Simulation summary

pristine W(110), MoCl5 adsorbed on a full inhibitor layer of 1,2-ethanedithiol (bound by ethanedithiol → C2H5S2* + ½ H2; 3.4 per nm²), less one molecule per cell,, 1.48 nm² periodic slab model | r2SCAN+rVV10 (remark: not checked against measurements; the inhibitors move aside, over an unknown barrier) | molecular adsorption energy (negative if bound) -5.71 eV
amorphous HfO2 with 6.7×10¹⁴ OH/cm², reaction O-H* + HfCl4 → O-HfCl3* + HCl at a full inhibitor layer of dichlorodimethylsilane (bound by SiMe2Cl2 + H* → SiC2H6Cl* + HCl; 3.3 per nm²), less one molecule per cell,, 1.19 nm² periodic slab model | optB88-vdW//r2SCAN+rVV10 (remark: not checked against measurements; one patch of a glass that a learned potential made) | transition-state energy (relative to the separated reactants) -0.12 eV | activation barrier (from the adsorbed state) 0.98 eV | shift of the transition-state energy by the inhibitor (inhibited less uninhibited surface, each at its best site) 1.37 eV | reaction energy (from the separated reactants to the adsorbed products) -0.44 eV | reaction energy (from the separated reactants to the separated products) -0.28 eV
clean TiN(100), reaction [C4H9S]* + Mo(CO)6 → [C4H9S]Mo(CO)5* + CO at a full inhibitor layer of butanethiol (bound by BuSH → C4H9S* + ½ H2; 5.6 per nm²), 1.78 nm² slab cell, gas phase at 10 Pa | transition-state theory on optB88-vdW//r2SCAN+rVV10 (remark: not checked against measurements; from a constrained structure, not a true saddle; its electronic state is in doubt; the reference layer relaxed to a lower form; with estimated vibrations) | Arrhenius activation energy of the reaction from the adsorbed state (250 °C) 5.14 eV | log10 of the rate constant of the reaction from the adsorbed state in s⁻¹ (250 °C) -38.9
pristine Cu(100), reaction Ru(tmm)(CO)3 → Ru(tmm)(CO)2* + CO* (Ru(tmm)(CO)3 = tricarbonyl(trimethylenemethane)ruthenium) at a full inhibitor layer of (dimethylamino)trimethylsilane (bound by SiMe3(NMe2) → SiC5H14N* + ½ H2; 2.0 per nm²), 1.01 nm² periodic slab model | optB88-vdW//r2SCAN+rVV10 (remark: not checked against measurements) | transition-state energy (relative to the separated reactants) 1.09 eV | activation barrier (from the adsorbed state) 1.83 eV | shift of the transition-state energy by the inhibitor (inhibited less uninhibited surface, each at its best site) 1.56 eV | reaction energy (from the separated reactants to the adsorbed products) 0.57 eV
pristine Ru(0001), reaction [C5H14NSi]* + Hf(OtBu)4 → OtBu* + [C5H14NSi]Hf(OtBu)3* (Hf(OtBu)4 = tetrakis(tert-butoxo)hafnium) at a full inhibitor layer of (dimethylamino)trimethylsilane (bound by SiMe3(NMe2) → SiC5H14N* + ½ H2; 1.9 per nm²), 1.57 nm² periodic slab model | rev-vdW-DF2//r2SCAN+rVV10 (remark: not checked against measurements; a structure isn't fully relaxed; from a constrained structure, not a true saddle) | activation barrier (from the adsorbed state) 2.99 eV
α-cristobalite SiO2(101) with a surface NH2 density of 4.9 nm⁻², MoOCl4 adsorbed, 1.63 nm² periodic slab model | transition-state theory on rev-vdW-DF2//r2SCAN+rVV10 (remark: not checked against measurements; the slab has a lower form; the surface is metastable, as it has a lower form) | Arrhenius activation energy of molecular desorption (250 °C) 0.96 eV | log10 of the rate constant of molecular desorption in s⁻¹ (150 °C) 6.1 | log10 of the rate constant of molecular desorption in s⁻¹ (250 °C) 8.3 | log10 of the rate constant of molecular desorption in s⁻¹ (350 °C) 9.8 | log10 of the rate constant of molecular desorption in s⁻¹ (450 °C) 10.9
amorphous Al2O3 with 7.2 OH per nm², reaction O-H* + MoCl5 → O-MoCl4* + HCl at a full inhibitor layer of FC6H4NH2 (bound by FC6H4NH2 + OH* → C6H5NF* + H2O; 3.6 per nm²), less one molecule per cell,, 1.11 nm² cell, gas at 10 Pa | transition-state theory on optB88-vdW//r2SCAN+rVV10 (remark: not checked against measurements; one patch of a glass that a learned potential made; other bonds change too; the slab has a lower form; with estimated vibrations) | log10 of the net rate per site in s⁻¹, ignoring competing reactions (250 °C) 4.0 | log10 of the net rate per site in s⁻¹, ignoring competing reactions (400 °C) 3.3 | log10 of the net rate per site in s⁻¹, ignoring competing reactions (550 °C) 2.6
amorphous WO3 with 4.1 OH per nm² (a model of tungsten's native oxide), reaction MoCl5 → MoCl4* + Cl* at a full inhibitor layer of butylphosphonic acid (bound by BuPO3H2 + OH* → PC4H10O3* + H2O; 1.4 per nm²), 1.46 nm² cell, gas at 10 Pa | transition-state theory on HSE06-D3(BJ)//r2SCAN+rVV10 (remark: not checked against measurements; from a constrained structure, not a true saddle; one patch of a glass that a learned potential made; the top may be a constrained point on the way into the layer; with estimated vibrations) | log10 of the rate constant of the reaction from the adsorbed state in s⁻¹ (400 °C) 7.0